Computed values

When RbGdO2 (R-3m, No. 166) is calculated with DFT (PBEsol), the net magnetic moment μ is 1.75 μB per atom.
When a neutral selenium self-interstitial (Se_{i}) in KCr5Se8 (C2/m, No. 12) (28-atom cell) is calculated with DFT (r2SCAN), the maximum displacement of a host atom from its unrelaxed position is 0.758 Å.
We ran r2SCAN+D3(BJ) on ordered In7.5Ga4.5Te6Se5As (Cm, No. 8) (far pair) (remark: doubtful: the reference from which the result counts may be unsound) and found that its defect–defect interaction energy (negative if attractive) is -0.144 eV.
We ran BLYP on ordered Zn0.625Cd0.375S (Cm, No. 8) and found that its CBM effective mass is 0.16 m0.